r²SCAN+D4 gives Ca4SbTe2Cl (I4/mmm) a hole mass (harmonic mean over directions) of 0.610 m_e.